DFT results

Compound, Case, Theory, Remark, 0 K thermochemical threshold energy [eV]
the gas-phase dissociative ionization e⁻ + 4-NCC6H4NH2 → C7H4N (SMILES N#Cc1cc[c]cc1) + NH2⁺ + 2 e⁻, parent molecule: 4-aminobenzonitrile, CCSD(T)//ωB97X-D3(BJ), -, 15.62
gas-phase ion-pair formation e⁻ + Hacac → CH3C(OH)CHCO⁺ + CH3⁻ + e⁻, parent molecule: acetylacetone (enol), ωB97M-V//ωB97X-D3(BJ), not checked against measurements, 9.92
"dissociative attachment of a free electron to NbFCl3 (gas phase, products NbCl3⁻ and F)", -, B2GP-PLYP-D3(BJ)//ωB97X-D3(BJ), not checked against measurements, 3.54
gas-phase dissociative ionization e⁻ + 4-MeOC6H4NH2 → C7H8NO (SMILES COc1ccc([NH])cc1) + H⁺ + 2 e⁻, parent molecule: 4-methoxyaniline, ωB97M-V//ωB97X-D3(BJ), -, 17.18
gas-phase dissociative electron attachment e⁻ + AlMe2(SiMe3) → AlMe2 + SiMe3⁻, -, PBE0-D3(BJ)//ωB97X-D3(BJ), not checked against measurements, 2.10
gas-phase dissociative ionization e⁻ + Si(OMe) → Si⁺ + OCH3 + 2 e⁻, -, B2GP-PLYP-D3(BJ)//ωB97X-D3(BJ), not checked against measurements, 12.54
the gas-phase ion-pair formation e⁻ + SeCl(OMe) → SeCl⁻ + OCH3⁺ (rearranged) + e⁻, -, CCSD(T)//ωB97X-D3(BJ), not checked against measurements, 7.10
gas-phase dissociative ionization e⁻ + AsH(vinyl) → As(vinyl)⁺ + H + 2 e⁻, -, r2SCAN-D4//ωB97X-D3(BJ), not checked against measurements, 11.29
gas-phase dissociative ionization e⁻ + toluene → CH2Ph + H⁺ + 2 e⁻, -, B2GP-PLYP-D3(BJ)//ωB97X-D3(BJ), this method's mean absolute error is over its lab check's limit; spin-contaminated, 17.46
gas-phase dissociative electron attachment e⁻ + HfCpH → HfH + Cp⁻, -, PBE0-D3(BJ)//ωB97X-D3(BJ), not checked against measurements; a ground state's spin is unsure; a structure keeps a stray imaginary mode, 2.89
the gas-phase dissociative ionization e⁻ + RuH2(CO)2 → RuH(CO)2⁺ + H + 2 e⁻, -, r2SCAN-D4//ωB97X-D3(BJ), not checked against measurements, 10.40
the gas-phase dissociative electron attachment e⁻ + InEtCl → InEt + Cl⁻, -, PBE0-D3(BJ)//ωB97X-D3(BJ), not checked against measurements, -0.55
electron-induced dipolar dissociation of gaseous WO2(NH2)2 into O⁻ and WO(NH2)2⁺, -, B2GP-PLYP-D3(BJ)//ωB97X-D3(BJ), not checked against measurements, 12.99
gas-phase ion-pair formation e⁻ + PCl2(OEt) → PCl2⁻ + OEt⁺ (rearranged) + e⁻, -, r2SCAN-D4//ωB97X-D3(BJ), not checked against measurements, 8.47
gas-phase dissociative ionization e⁻ + GeMe(NH2)2 → Ge(NH2)2 + CH3⁺ + 2 e⁻, -, CCSD(T)//ωB97X-D3(BJ), not checked against measurements, 10.81
MnO2 + F⁻ channel of DEA to gaseous MnO2F, -, r2SCAN-D4//ωB97X-D3(BJ), not checked against measurements; a ground state's spin is unsure, 1.39
the gas-phase dissociative ionization e⁻ + GaH2(OEt) → GaH(OEt)⁺ + H + 2 e⁻, -, B2GP-PLYP-D3(BJ)//ωB97X-D3(BJ), not checked against measurements, 10.16
the gas-phase ion-pair formation e⁻ + ZrCl3(OAc) → ZrCl3⁺ + OAc⁻ + e⁻, -, PBE0-D3(BJ)//ωB97X-D3(BJ), not checked against measurements, 9.90
electron-induced heterolysis As(NH2)2 → As(NH2)⁺ + NH2⁻ in the gas phase, -, PBE0-D3(BJ)//ωB97X-D3(BJ), not checked against measurements, 9.81
gas-phase ion-pair formation e⁻ + SnMe3(NEt2) → SnMe2(NEt2)⁺ + CH3⁻ + e⁻, -, ωB97M-V//ωB97X-D3(BJ), not checked against measurements, 8.73
gas-phase dissociative ionization e⁻ + Al(MeCp)Me → Al(MeCp)⁺ + CH3 + 2 e⁻, -, CCSD(T)//ωB97X-D3(BJ), not checked against measurements, 8.52
electron-induced dipolar dissociation of gaseous GeFI3 into I⁻ and GeFI2⁺, -, B2GP-PLYP-D3(BJ)//ωB97X-D3(BJ), not checked against measurements, 7.54
gas-phase dissociative ionization e⁻ + CH2(SiMe3)2 → (CH3)3SiCH2Si(CH2)(CH3)2 + H⁺ + 2 e⁻, parent molecule: bis(trimethylsilyl)methane, B2GP-PLYP-D3(BJ)//ωB97X-D3(BJ), not checked against measurements, 17.79
electron-impact ion-pair formation of Lu⁺ and F⁻ from gas-phase LuF, -, B2GP-PLYP-D3(BJ)//ωB97X-D3(BJ), not checked against measurements, 9.22
gas-phase ion-pair formation e⁻ + nBuSH → nBu⁺ (rearranged) + SH⁻ + e⁻, parent molecule: 1-butanethiol, ωB97M-V//ωB97X-D3(BJ), not checked against measurements, 7.84
BCl2BCl + Cl⁻ channel of DEA to gaseous B2Cl4, parent molecule: diboron tetrachloride, CCSD(T)//ωB97X-D3(BJ), not checked against measurements, 1.24
gas-phase dissociative electron attachment e⁻ + AlH(vinyl) → Al(vinyl) + H⁻, -, ωB97M-V//ωB97X-D3(BJ), not checked against measurements, 1.06
dissociative ionization of gaseous SnH3(SH) into SnH2(SH) + H⁺ + 2 e⁻ by electron impact, -, r2SCAN-D4//ωB97X-D3(BJ), not checked against measurements, 16.56
dissociative ionization of gaseous AlCl(OH2) into Al(OH2) + Cl⁺ + 2 e⁻ by electron impact, -, B2GP-PLYP-D3(BJ)//ωB97X-D3(BJ), not checked against measurements; a structure keeps a stray imaginary mode, 18.02
the gas-phase ion-pair formation e⁻ + SbMe2(iPr) → SbMe(iPr)⁺ + CH3⁻ + e⁻, -, CCSD(T)//ωB97X-D3(BJ), not checked against measurements, 9.74
the gas-phase ion-pair formation e⁻ + SiCl2I → SiClI⁺ + Cl⁻ + e⁻, -, CCSD(T)//ωB97X-D3(BJ), not checked against measurements, 8.40
the gas-phase dissociative electron attachment e⁻ + IrF2Cl2 → IrFCl2 + F⁻, -, ωB97M-V//ωB97X-D3(BJ), not checked against measurements, -0.09